DFT results

When Ga4NAs2P (R3m) is calculated with r2SCAN meta-GGA, the density of electronic states g(E) within roughly 0.2 eV on either side of the Fermi level is 0.059 states/eV per atom.

When IrAl5 (Pmmm) is calculated with optB88-vdW, the density of electronic states g(E) within roughly 0.2 eV on either side of the Fermi level is 0.362 states/eV per atom.

We ran optB88-vdW on Ta2SiGe3 (P3m1) and found that its density of electronic states g(E) within roughly 0.2 eV on either side of the Fermi level is 0.790 states/eV per atom.

When hcp In (unrelaxed symmetry: Cmcm) is calculated with DFT (PBEsol), the density of electronic states g(E) within roughly 0.2 eV on either side of the Fermi level is 0.454 states/eV per atom, the avg. Fermi velocity vF is 13.72 10⁵ m/s, the Hill shear modulus is 3.17 GPa, the modulus of elasticity (Hill average) is 9.28 GPa, the ν_VRH is 0.464 and the longitudinal sound velocity vl (polycrystalline) is 2.528 km s⁻¹. Experiment gives In (A6 (tetragonal), I4/mmm) a longitudinal speed of sound of 2460 m/s. Experiment gives In (A6, I4/mmm) a shear modulus of 3.68 GPa. Experiment gives In (I4/mmm) a Poisson's ratio of 0.45 (cast). Experiment gives In (face-centred tetragonal, I4/mmm) a Young's modulus of 10.8 GPa.

When cubic inverse perovskite Ba3SnN is calculated with optB88-vdW, the density of electronic states g(E) within roughly 0.2 eV on either side of the Fermi level is 1.423 states/eV per atom.

We ran SG4 on HfCu2 (P6/mmm) (biaxially strained by +2.25% in the (0001) plane, cell otherwise fixed) and found that its density of electronic states g(E) within roughly 0.2 eV on either side of the Fermi level is 0.530 states/eV per atom, its avg. Fermi velocity vF is 4.335 10⁵ m/s and its half-trace of the in-plane stress tensor (compression negative) is 7.249 GPa.

We ran DFT (PBEsol) on Zr2RhGe (P21/m) and found that its density of electronic states g(E) within roughly 0.2 eV on either side of the Fermi level is 0.783 states/eV per atom, its Hill shear modulus is 53.16 GPa, its modulus of elasticity (Hill average) is 142.5 GPa, its ν_VRH is 0.340, its longitudinal sound velocity vl (polycrystalline) is 5.213 km s⁻¹ and its polycrystalline transverse sound velocity is 2.564 km s⁻¹.

When HfRhPtSi (I-4m2) is calculated with optB86b-vdW, the density of electronic states g(E) within roughly 0.2 eV on either side of the Fermi level is 0.622 states/eV per atom and the avg. Fermi velocity vF is 3.466 10⁵ m/s.

We ran r2SCAN+rVV10 on LaNiGe (P4/nmm) (on the lattice of LaRuGe) and found that its density of electronic states g(E) within roughly 0.2 eV on either side of the Fermi level is 0.734 states/eV per atom.

We ran r2SCAN meta-GGA on MgScHf2N (P4/mmm) and found that its density of electronic states g(E) within roughly 0.2 eV on either side of the Fermi level is 0.456 states/eV per atom, its orientationally averaged unscreened plasma frequency is 4.051 eV, its intraband plasma energy for polarisation parallel to the basal plane is 3.965 eV, its intraband plasma energy for polarisation parallel to the c axis is 4.218 eV, its bulk resistivity × MFP, directional mean is 14.88 10⁻¹⁶ Ω m² and its resistivity–mean free path product in the basal plane is 15.42 10⁻¹⁶ Ω m².

When SrMgZrPt2 (I-4m2) (constrained to the SrMgTiPt2 lattice) is calculated with BEEF-vdW, the density of electronic states g(E) within roughly 0.2 eV on either side of the Fermi level is 0.788 states/eV per atom.

We ran r2SCAN+SOC on SnSi4Ge2C (Pm) (biaxially strained by +1% in the (001) plane) and found that its density of electronic states g(E) within roughly 0.2 eV on either side of the Fermi level is 0.096 states/eV per atom, its energy difference ΔE with respect to the unstrained lattice is 2.401 meV/atom and its half-trace of the in-plane stress tensor (compression negative) is 1.932 GPa.

When TaW2B6 (R-3m) (-1.5% [11-20] uniaxial strain, lateral dimensions fixed) is calculated with r2SCAN+SOC, the density of electronic states g(E) within roughly 0.2 eV on either side of the Fermi level is 0.285 states/eV per atom, the energy difference ΔE with respect to the unstrained lattice is 3.866 meV/atom and the applied uniaxial stress (σ > 0 for tension) is -9.565 GPa.

When Ti3W (Pm-3n) is calculated with HSE06 hybrid DFT, the density of electronic states g(E) within roughly 0.2 eV on either side of the Fermi level is 1.674 states/eV per atom.

We ran DFT-LDA on Pd5ZnSe (P4/mmm) and found that its density of electronic states g(E) within roughly 0.2 eV on either side of the Fermi level is 0.274 states/eV per atom.

We ran optPBE-vdW on BaGaSi (Pmmm) and found that its density of electronic states g(E) within roughly 0.2 eV on either side of the Fermi level is 0.492 states/eV per atom.

We ran DFT (PBEsol) on PdPtNi2GeSi (P4mm) and found that its density of electronic states g(E) within roughly 0.2 eV on either side of the Fermi level is 0.174 states/eV per atom, its Hill shear modulus is 66.38 GPa, its modulus of elasticity (Hill average) is 180.1 GPa, its elastic constant C11 is 263.2 GPa, its elastic constant C12 is 185.3 GPa and its elastic constant C13 is 160.2 GPa.

We ran AM05 on Ir2InGe (P4/mmm) and found that its density of electronic states g(E) within roughly 0.2 eV on either side of the Fermi level is 0.264 states/eV per atom and its avg. Fermi velocity vF is 7.626 10⁵ m/s.

When ScZr2Si (I-4m2) (constrained to the ScZr2Al lattice) is calculated with DFT-LDA, the density of electronic states g(E) within roughly 0.2 eV on either side of the Fermi level is 1.039 states/eV per atom and the avg. Fermi velocity vF is 2.746 10⁵ m/s.

We ran DFT (PBEsol) on ZrPt (Pmma) and found that its density of electronic states g(E) within roughly 0.2 eV on either side of the Fermi level is 0.766 states/eV per atom and its avg. Fermi velocity vF is 4.375 10⁵ m/s.

We ran HSE12s on Sr2Al3Ge (R-3m) (constrained to the Sr2Al3Sn lattice) and found that its density of electronic states g(E) within roughly 0.2 eV on either side of the Fermi level is 0.374 states/eV per atom.

We ran DFT (PBEsol) on NiAl4 (R-3m) and found that its density of electronic states g(E) within roughly 0.2 eV on either side of the Fermi level is 0.418 states/eV per atom.

We ran PBEsol+D3(BJ) on BaSrCu2P2 (P-3m1) and found that its density of electronic states g(E) within roughly 0.2 eV on either side of the Fermi level is 0.209 states/eV per atom.

We ran r2SCAN meta-GGA on OsTlOCl4 (C2/m) and found that its density of electronic states g(E) within roughly 0.2 eV on either side of the Fermi level is 0.408 states/eV per atom.